Task: estimate the ωB97M-V//ωB97X-D3(BJ) result for gaseous Mg(NH2) (name: amidomagnesium).
Answer: Mg 3s contribution to the hole orbital after ionisation without geometry relaxation 77 %, N 2p contribution to the hole orbital after ionisation without geometry relaxation 7 %, N 2s contribution to the hole orbital after ionisation without geometry relaxation 4 %, fraction of the orbital vacated by vertical ionization not spanned by the occupied free-atom shells 11 % and r_rms (ionized orbital, vertical ionization) 1.9 Å

Task: estimate the ωB97M-V//ωB97X-D3(BJ) result for gaseous Mg(OH) (name: hydroxomagnesium).
Answer: Mg 3s contribution to the hole orbital after ionisation without geometry relaxation 82 %, fraction of the orbital vacated by vertical ionization not spanned by the occupied free-atom shells 12 % and r_rms (ionized orbital, vertical ionization) 1.8 Å

Q: What does ωB97M-V//ωB97X-D3(BJ) give for gaseous Mg(thd) (name: (2,2,6,6-tetramethyl-3,5-heptanedionato)magnesium)?
A: The Mg 3s contribution to the hole orbital after ionisation without geometry relaxation is 77 %, the O 2s contribution to the hole orbital after ionisation without geometry relaxation is 4 %, the fraction of the orbital vacated by vertical ionization not spanned by the occupied free-atom shells is 14 % and the r_rms (ionized orbital, vertical ionization) is 1.9 Å.

Q: What does ωB97M-V//ωB97X-D3(BJ) give for gaseous Mg(O2CH) (name: (formato)magnesium)?
A: The Mg 3s contribution to the hole orbital after ionisation without geometry relaxation is 76 %, the O 2p contribution to the hole orbital after ionisation without geometry relaxation is 8 %, the fraction of the orbital vacated by vertical ionization not spanned by the occupied free-atom shells is 12 % and the r_rms (ionized orbital, vertical ionization) is 1.9 Å.